| Crystal | Space group | Case | Method | Remark | Result |
|---|---|---|---|---|---|
| GaNTi3 | P4/mbm | (100) slab, 8.5 Å film | r2SCAN+SOC | - | density of states within about 0.2 eV of the Fermi level 0.982 states/eV per atom |
| Cu3SiTi2 | P6_3/mmc | (10-10) slab, 12.6 Å film | HSEsol | - | density of states within about 0.2 eV of the Fermi level 0.361 states/eV per atom; spin polarisation near the Fermi level 21.27 %; largest spin moment on one atom 1.296 μB |
| Ag6Cu | R-3m | - | HSE06 | - | density of states within about 0.2 eV of the Fermi level 0.235 states/eV per atom |
| RhCoCu2Al6 | P3m1 | - | HSE06 | - | density of states within about 0.2 eV of the Fermi level 0.237 states/eV per atom |
| BaIr | P6_3/mmc | (11-20) slab, 10.5 Å film | WC | doubtful | density of states within about 0.2 eV of the Fermi level 0.460 states/eV per atom |
| In2MgRu | Cmcm | (010) slab, 10.5 Å film | HSE06 | - | density of states within about 0.2 eV of the Fermi level 0.282 states/eV per atom |
| Rh4Pd | Immm | - | HSE06 | - | density of states within about 0.2 eV of the Fermi level 1.029 states/eV per atom |
| AlMgPt2 | P4/mmm | (110) slab, 4.1 Å film | optB88-vdW | - | density of states within about 0.2 eV of the Fermi level 0.422 states/eV per atom |
| Cr4V5 | I4/mmm | (110) slab, 18.4 Å film | mBEEF | - | density of states within about 0.2 eV of the Fermi level 0.974 states/eV per atom |
| Cu2Ga7Sr3 | C2/m | (100) slab, 4.6 Å film | HSE06 | doubtful | density of states within about 0.2 eV of the Fermi level 0.444 states/eV per atom |
| Al5Co2Cu2Ir | C2/m | (010) slab, 8.0 Å film | HSE06 | - | density of states within about 0.2 eV of the Fermi level 0.387 states/eV per atom |
| InMgZn | P-6m2 | - | PBEsol | - | density of states within about 0.2 eV of the Fermi level 0.361 states/eV per atom; mean Fermi velocity 12.10 10⁵ m/s; shear modulus (Hill average) 6.71 GPa; Young's modulus (Hill average) 19.28 GPa; elastic constant C11 75.07 GPa; elastic constant C12 67.23 GPa |
| RuSi3Sr | I4mm | (100) slab, 8.4 Å film | MGGAC | - | density of states within about 0.2 eV of the Fermi level 0.479 states/eV per atom |
| TaVCrC2 | R3m | (11-20) surface, 5.9 Å film | HISS | - | density of states within about 0.2 eV of the Fermi level 0.157 states/eV per atom; spin polarisation near the Fermi level -41.35 %; largest spin moment on one atom 2.471 μB |
| Ti3Ni5 | P4/mmm | (110) surface, 6.5 Å film | r2SCAN+rVV10 | - | density of states within about 0.2 eV of the Fermi level 0.735 states/eV per atom |
| PtZn3 | I4/mmm | - | r2SCAN+SOC | - | density of states within about 0.2 eV of the Fermi level 0.215 states/eV per atom; mean Fermi velocity 9.820 10⁵ m/s |
| Ag4RhSc5 | P4/mmm | (101) slab, 13.0 Å film | PBEsol | - | density of states within about 0.2 eV of the Fermi level 0.948 states/eV per atom |
| FN5Y6 | - | (010) film, about 10 Å thick ({110} on the underlying cubic axes), with In for the outermost Y | PBEsol | - | density of states within about 0.2 eV of the Fermi level 0.165 states/eV per atom |
| CrV4 | R-3m | (10-11) slab, 10.3 Å film | PBEsol | - | density of states within about 0.2 eV of the Fermi level 1.281 states/eV per atom |
| Ca2CuNi3Si2 | P3m1 | (11-20) slab, 7.9 Å film | PBEsol | doubtful | density of states within about 0.2 eV of the Fermi level 0.692 states/eV per atom |
| Ru3V | P6_3/mmc | (10-10) slab, 9.3 Å film | r2SCAN+SOC | - | density of states within about 0.2 eV of the Fermi level 1.108 states/eV per atom |
| Cu2In | Cmcm | (001) slab, 8.5 Å film | BEEF-vdW | - | density of states within about 0.2 eV of the Fermi level 0.403 states/eV per atom |
| BaCuIr | C2/m | (100) slab, 21.2 Å film | r2SCAN+SOC | - | density of states within about 0.2 eV of the Fermi level 0.355 states/eV per atom |
| IrNiO4 | - | (001) film, about 10 Å thick (on the ordered crystal's own axes), with N for the outermost O | LDA | - | density of states within about 0.2 eV of the Fermi level 0.632 states/eV per atom; largest spin moment on one atom 0.002 μB |
| GeNi5 | Cmmm | - | PBEsol+SOC | - | density of states within about 0.2 eV of the Fermi level 1.280 states/eV per atom; largest spin moment on one atom 0.132 μB; largest orbital moment on one atom, in size 0.012 μB |
| AlRu4Ta3 | P4/mmm | (110) slab, 4.3 Å film | PBEsol | - | density of states within about 0.2 eV of the Fermi level 0.724 states/eV per atom |
| HfIn2 | - | (001) film, about 13 Å thick, with Al for the outermost In | HSE06 | - | density of states within about 0.2 eV of the Fermi level 0.313 states/eV per atom |
| AsRhZr | Pnma | (010) slab, 5.9 Å film | PBEsol | - | density of states within about 0.2 eV of the Fermi level 0.659 states/eV per atom |
| NbMnFeAl | F-43m | (110) surface, 6.2 Å film | TASK | - | density of states within about 0.2 eV of the Fermi level 0.592 states/eV per atom; spin polarisation near the Fermi level -33.85 %; largest spin moment on one atom 3.666 μB |
| Nb5Al3 | I4/mcm | (101) surface, 11.3 Å film | r²SCAN | - | density of states within about 0.2 eV of the Fermi level 0.821 states/eV per atom |
| Ag2Ga2Zn3 | C2/m | (100) slab, 8.6 Å film | r2SCAN+SOC | doubtful | density of states within about 0.2 eV of the Fermi level 0.301 states/eV per atom |
| Ga3Hf3NiRh2 | P-62m | (10-10) slab, 18.4 Å film | r²SCAN | - | density of states within about 0.2 eV of the Fermi level 0.519 states/eV per atom |